{"formula": "clean NiSi(010) (Pnma setting, b the shortest axis)", "case": "surface Ni atom (bonded to 4 Si, and to N of the adsorbate; 0.4 Å above the adsorbate-free surface's top heavy atom) beside intact adsorbed Hf(NEtMe)4, θ = 0.44 nm⁻²", "xc": "r2SCAN on r2SCAN+rVV10 geometries", "remark": "the thin slab distorts; the surface is metastable, as it has a lower form", "Bader charge on Ni in the ground state [e]": -0.35, "net Bader charge of the core-ionized nickel atom, core-hole charge included [e]": -0.01}
{"formula": "hydroxylated α-cristobalite SiO2(101) (single silanols, 4.9 OH/nm²)", "case": "band of the O-H stretch of OH bonded to Si (the higher in wavenumber of 2 such; one mode per cell) at the reacting site before the step La-O-H* + HfCl4 → La-O-HfCl3* + HCl (earlier: LaCp3 binds at O-H and loses Cp as CpH, then H2O replaces the grafted group's Cp with OH, releasing CpH (twice)), slab model with a cell area of 1.6 nm²", "xc": "r2SCAN+rVV10", "remark": "not checked against measurements; other bonds also changed, which the equation doesn't show", "IR intensity per cell with the field normal to the surface [km/mol]": 46}
{"formula": "unsupported (001) nanosheet comprising 6 cationic layers of m-ZrO2 (P21/c)", "case": "p(2×1), clean surfaces, 1 Ge on Zr sites per 54 Å², dopants one cation layer below the surface", "xc": "r2SCAN+rVV10", "remark": "not checked against measurements", "mean effective coordination number (ECoN) of Ge": 5.1, "mean Ge bond distance [angstrom]": 1.881, "avg. Ge partial charge (Bader) [e]": 2.50, "average change in the vectors between bonded atoms far from any dopant [angstrom]": 0.03}
{"formula": "indium gallium oxide (amorphous, 1 In per 2 Ga)", "case": "Ga atom (bonded to 4 O; 3.87 Å from the defect) at interstitial H (charge -1; as a hydroxyl; nearest metals Ga at 2.3 Å, Ga at 2.4 Å, Ga at 2.6 Å, Ga at 3.0 Å and In at 3.3 Å)", "xc": "DFT-r2SCAN", "remark": "not checked against measurements; a learned potential made the glass; metals trap two of the electrons, and in HSE06 such forms are almost never as stable as charge +1; without the cell's charged background, about 0.2 eV higher per unit of positive charge; with the core hole its sign may differ", "initial-state chemical shift of the Ga 1s binding energy from its mean in the defect-free film [eV]": -0.17, "initial-state gallium 1s core-electron binding energy minus that of the same atom without the defect [eV]": -0.09}